DFT results

Crystal, Case, Functional, Remark, "Segregation energy at the most stable site, relative to a substitutional site in bulk Cu (negative = favorable segregation) [eV]"
S at the Σ3 symmetric tilt boundary with (111) boundary plane and [1-10] tilt axis in fcc Cu, one solute atom per 0.66 nm², DFT-r2SCAN, this method missed its lab check, -0.01